Calculated properties

| compound | space group | case | functional | remark | result |
|---|---|---|---|---|---|
| orthorhombic PdCr2C2 | Immm | - | PBE | - | largest spin moment on one atom 0.830 μB |
| rhombohedral Ta3MoO6 | R3 | under uniaxial strain of +0.5% in the [0001] direction | PET-MAD-S 1.6 (machine-learned potential) | - | volume 11.3 Å³/atom |
| tetragonal MnFe2Ga | I4/mmm | - | r2SCAN | - | calculated band gap 0.00 eV |
| orthorhombic Sn2F3I | Cmcm | - | LDA | - | hole mass (harmonic mean over directions) 0.543 m_e |
| orthorhombic Pb3ZrRu2O9 | Cmmm | - | SevenNet-0 (machine-learned potential) | without LO-TO splitting | highest zone-center phonon frequency 725 cm-1 |
| WPI | - | isolated sheet | MACE-MPA-0 (machine-learned potential) | without LO-TO splitting | highest zone-center phonon frequency 261 cm-1 |
| trigonal ErAl2Ge2 | P-3m1 | - | PBE | - | calculated band gap 0.00 eV |
| hexagonal TiSiC2 | P63mc | under uniaxial strain of -1.5% in the [1-100] direction | PBE | - | lattice constant a 3.203 Å; lattice constant c 10.47 Å; density 3.534 g/cm³; mean distance to the nearest neighbour 1.919 Å; shortest distance from C to its first shell of neighbours 1.887 Å; longest distance from C to its first shell of neighbours 2.121 Å |
| trigonal ScCu2GaO4 | P-31m | - | MACE-MPA-0 (machine-learned potential) | - | bulk modulus 132 GPa |
| trigonal NbMoSe2S2 | P3m1 | - | PBE+D3(BJ) | - | density of states at the Fermi level 0.498 states/eV per atom |
| GaSbSTe2 | R3m | - | PBE+D3(BJ) | - | volume 26.0 Å³/atom |
| Ti4S4Te3Se | - | sheet | PBE | doubtful | work function 4.77 eV |